Calculated properties

Calculations on Nb2Mn2FeB2 (Pmmn) with r2SCAN yield a largest atomic moment of 3.78 μB, a magnetisation of 0.00 T, a size of the spin polarisation at Fermi level of 0.0 % and a lead of parallel spins over the best other order of -193 meV per magnetic atom.
Calculations on orthorhombic LuCrSe3 (#70) with r2SCAN+rVV10 yield a largest atomic moment of 2.93 μB, a magnetisation of 0.30 T and a lead of parallel spins over the best other order of 7 meV per magnetic atom.